Simulation summary

At the PBEsol level, Rb4HCl3 (P4/mmm) shows a cell parameter a of 4.564 Å, a cell parameter along the c axis of 12.81 Å, a density ρ of 2.795 g/cm^3, a mean NN distance of 3.150 Å and a smallest interatomic separation of 3.079 Å.
At the LDA level, the point defect Sb_{Bi} in MnBi (No. 194) (x_Sb = 6.25%) shows a cell parameter a of 4.125 Å, a cell parameter along the c axis of 5.468 Å, an avg. dopant–NN distance (6 neighbors) of 2.668 Å and a relative change in mean atomic volume of -1.044 %.
At the PBE+D3(BJ) level, a Ba₂LaSbO₆(010) slab (No. 12) (12.1 Å thick) shows a surface energy per unit area of 1.5 J m⁻².
At the PBE level, an Al₄P₂AsSb(010) slab (No. 8) (8.1 Å thick) shows a mean NN distance of 2.409 Å, a vertical distance between the film's topmost and bottommost nuclei of 7.239 Å and a smallest interatomic separation of 2.339 Å.